DFT results

[DFT (r2SCAN)] Ba3YSb2O9 [P-3m1]: ε2^inter(0.5 eV) = 0.00, ε2^inter(0.75 eV) = 0.00, ε2^inter(1 eV) = 0.00, ε2^inter(1.25 eV) = 0.00, ε2^inter(1.5 eV) = 0.00, ε2^inter(2 eV) = 1.2
[DFT (r2SCAN)] Ti6Sn2C [P-3m1]: ωp = 0.94 eV, r.m.s. Fermi speed = 1.11 ×10⁵ m/s, product of resistivity and mean free path = 69.1 ×10⁻¹⁶ Ω m², ωp,min = 0.85 eV, maximum plasma energy ħω_p = 0.98 eV, product of resistivity and electron mean free path along the most favourable axis = 64.9 ×10⁻¹⁶ Ω m²
[DFT (r2SCAN)] Ti2TaNb5 [I4/mmm]: Vzz(Ti) = 0.69 ×10²¹ V/m², asymmetry parameter η of the Ti EFG tensor = 0.25, modulus of the titanium nuclear quadrupole coupling e²Qq/h = 4.12 MHz, highest Ti NQR frequency = 0.878 MHz, Vzz(Ta) = -4.91 ×10²¹ V/m², asymmetry parameter η of the Ta EFG tensor = 0.79
[r2SCAN+U] CuMnRhO6 [C2/c]: average Bader volume of Cu = 8.9 Å^3, average Bader volume of Mn = 6.5 Å^3, average Bader volume of Rh = 9.8 Å^3, average Bader volume of O = 11.0 Å^3